Crystal & Symmetry & System & Method & Result & observed \\
\hline
AlGa$_{4}$In$_{3}$N$_{8}$ & Pm, monoclinic & - & DFT-PBE & a 5.802 Å; length of lattice vector b 3.329 Å; unit-cell parameter c 10.85 Å; interaxial angle β in the conventional cell 90.52 deg & - \\
AlTaTiC & P-3m1, trigonal & - & DFT-PBEsol & a 3.057 Å; unit-cell parameter c 13.75 Å & - \\
GaIn$_{2}$Sb$_{3}$ & Cm, monoclinic & $\mathrm{Sn_{Ga}}$, 1/5 substitution & DFT-r2SCAN & a 7.898 Å; length of lattice vector b 13.70 Å; unit-cell parameter c 4.582 Å; mean distance between the dopant and its 4 nearest neighbours 2.863 Å; volumetric strain based on volume per atom 2.614 % & - \\
rock-salt CaSe & Fm-3m & - & DFT-PBEsol & a 5.867 Å; ρ 3.915 g cm⁻³; average nearest-neighbor distance ⟨d$_{NN}$⟩ 2.934 Å; smallest interatomic separation 2.934 Å & a = 5.91 Å (rocksalt), density = 3.82 g/cm³ \\
NiYC$_{2}$ & Amm2, orthorhombic & $\mathrm{Pd_{Ni}}$, 1/8 substitution & DFT-r2SCAN & a 3.602 Å; length of lattice vector b 4.521 Å; unit-cell parameter c 6.058 Å; mean distance between the dopant and its 4 nearest neighbours 2.076 Å; volumetric strain based on volume per atom 1.746 % & - \\
ZrHf$_{2}$Se$_{3}$Te$_{3}$ & Cm, monoclinic & - & PBE+D3(BJ) & a 14.43 Å; length of lattice vector b 3.800 Å; unit-cell parameter c 9.230 Å; interaxial angle β in the conventional cell 107.2 deg & - \\
NaCl-type tin monoselenide & - & - & DFT-PBEsol & a 5.936 Å; ρ 6.279 g cm⁻³; average nearest-neighbor distance ⟨d$_{NN}$⟩ 2.968 Å; mean Sn–neighbor distance (6 nearest neighbors) 2.968 Å & a = 6.02 Å (cF8); SnSe (orthorhombic, Pnma): density = 6.18 g/cm³ \\
CuIn2PS2 & I-4m2 & As substituting for S, 10% As & DFT-PBEsol & a 4.023 Å; unit-cell parameter c 16.66 Å; mean distance between the dopant and its 4 nearest neighbours 2.475 Å; volumetric strain based on volume per atom 0.820 % & - \\